Calculations on Ba₂HgO₂At₂ (C2/m) with r²SCAN+rVV10 yield a Ba 5p electron count per atom (filled states) of 5.9, a barium 5p band centre (filled states only, valence band top at zero) of -11.37 eV, a Hg 5d electron count per atom (filled states) of 9.7, a mercury 5d band centre (filled states only, valence band top at zero) of -6.01 eV, an O 2p electron count per atom (filled states) of 5.3 and an oxygen 2p band centre (filled states only, valence band top at zero) of -1.77 eV.